DFT results

Task: estimate the DFT-HSE06 result for Rb<sub>4</sub>KNaSb<sub>2</sub> (space group P-6m2).
Answer: theoretical electronic band gap 0.69 eV

Q: What does DFT-HSE06 give for La<sub>4</sub>Al<sub>2</sub>O (space group I4/mmm) (on the lattice of La4Ga2O)?
A: The theoretical electronic band gap is 0.00 eV.

Task: estimate the PBE0 result for CdSe (cadmium selenide) (space group P4<sub>2</sub>/mnm) (+1.5% biaxial strain in the (100) plane).
Answer: theoretical electronic band gap 2.05 eV
Experiment gives unstrained CdSe (phase not stated) a band gap of 1.74 eV (direct, approximate).

Q: What does HISS give for Sr<sub>2</sub>Cu<sub>2</sub>SnGe<sub>3</sub> (space group Amm2)?
A: The theoretical electronic band gap is 0.00 eV.

Q: What does DFT-PBEsol give for Hf<sub>3</sub>Ru<sub>4</sub>Zn (space group R-3m) (+3% biaxial strain in the (0001) plane)?
A: The theoretical electronic band gap is 0.00 eV.

Q: What does BEEF-vdW give for TaNO2F6 (space group C2/m)?
A: The theoretical electronic band gap is 3.20 eV.

Task: estimate the DFT-HSE06 result for V<sub>2</sub>PtPdGa<sub>2</sub> (space group P-6m2) (remark: not the ground state; doubtful).
Answer: theoretical electronic band gap 0.00 eV

Q: What does DFT-HSE06 give for TlTaO<sub>4</sub> (space group P2/c)?
A: The theoretical electronic band gap is 3.64 eV.

Q: What does HSE12 give for CaO (quicklime) (-1.2% biaxial strain in the (110) plane)?
A: The theoretical electronic band gap is 5.77 eV.
In the lab, unstrained CaO (Fm-3m) shows a band gap of 7.0 eV.

Task: estimate the r2SCANh result for Ag<sub>3</sub>P<sub>11</sub> (space group Cm) (-2% biaxial strain in the (100) plane).
Answer: theoretical electronic band gap 1.37 eV

Q: What does optB88-vdW give for A15 V<sub>3</sub>Ir?
A: The theoretical electronic band gap is 0.00 eV.
As measured, it has a band gap of 0 eV (A15, a metal, no gap).

Q: What does HSE06@PBE give for K<sub>3</sub>SbBr<sub>6</sub> (space group Fm-3m)?
A: The theoretical electronic band gap is 3.62 eV.

Task: estimate the HSE06+D3 result for C<sub>6</sub>H<sub>6</sub>N<sub>4</sub>O<sub>2</sub> (space group P-1) (+3% biaxial strain in the (001) plane).
Answer: theoretical electronic band gap 4.01 eV

Q: What does DFT (LDA) give for rorisite (CaFCl) (space group P4/nmm) (-2.4% biaxial strain in the (001) plane)?
A: The theoretical electronic band gap is 5.38 eV.

Q: What does DFT (LDA) give for tetragonal chromium monoboride (at 15 GPa)?
A: The theoretical electronic band gap is 0.00 eV.
Measurements on CrB (orthorhombic, Bf type, Cmcm) at ambient pressure find a band gap of 0 eV (metallic, no gap).

Q: What does DFT (LDA) give for ZrPt<sub>4</sub>Au<sub>4</sub> (space group I4/mmm)?
A: The theoretical electronic band gap is 0.00 eV.

Task: estimate the DFT-HSE06 result for Sr<sub>3</sub>AlO<sub>4</sub>F (space group I4/mcm).
Answer: theoretical electronic band gap 5.90 eV

Q: What does PBEsol+DMFT give for V<sub>2</sub>FeNi<sub>3</sub> (space group P4/mmm)?
A: The theoretical electronic band gap is 0.00 eV.

Q: What does DFT-HSE06 give for NbRu<sub>5</sub>CoAl<sub>5</sub> (space group I-4m2) (at 9 GPa)?
A: The theoretical electronic band gap is 0.00 eV.

Q: What does DD-r2SCANH give for C<sub>12</sub>H<sub>16</sub>NiO<sub>2</sub>S<sub>8</sub> (space group P-1)?
A: The theoretical electronic band gap is 1.47 eV.

Q: What does M06-SX give for ScInS<sub>2</sub> (space group R3m) (at 1 GPa)?
A: The theoretical electronic band gap is 1.02 eV.

Q: What does DFT-PBEsol give for Ac<sub>2</sub>Y<sub>4</sub>O<sub>8</sub>IBr (space group I4/mmm)?
A: The theoretical electronic band gap is 1.85 eV.

Q: What does SCAN0 give for SrGaAlS4 (space group P4/nbm)?
A: The theoretical electronic band gap is 4.74 eV.

Task: estimate the DFT-PBEsol result for BaPtHgGa2 (space group I-4m2).
Answer: theoretical electronic band gap 0.00 eV